{"formula": "monoclinic LaInSe2", "sg": "P21", "xc": "DFT-HSE06", "calculated band gap [eV]": 0.55}